Computed values

Formula; Symmetry; Functional; Result
monoclinic CsKTiS3; C2/c, #15; r2SCAN+rVV10; "energy above hull 32 meV/atom; cohesive energy 4.24 eV/atom; density 3.05 g/cm³"
tetragonal V8Zn; I4/mmm, #139; r2SCAN; formation energy -0.01 eV/atom
Pb4Zr2Ta2O13; P1; r2SCAN; "energy above hull 0.0 meV/atom; cohesive energy 6.23 eV/atom; density 8.43 g/cm³; formation energy with spin-orbit coupling -2.580 eV/atom"
monoclinic Li3HfV2S6; C2/m, #12; r2SCAN; magnetic moment 0.00 μB/atom